Al at the Si position (site 2 of 2) in Sn₃Si₃N₈ [C2, #5] (1 out of 6) was studied in HSE06, where its calculated widest gap near the Fermi level equals 2.199 eV, its calculated gap between filled and empty levels equals 0.000 eV, its net spin moment of the cell equals 1 μB and its largest spin moment on one atom equals 0.147 μB.
Within optB88-vdW, CaZnHf2N4 [Cmcm] is found to have a calculated widest gap near the Fermi level of 0.736 eV and a calculated gap between filled and empty levels of 0.736 eV.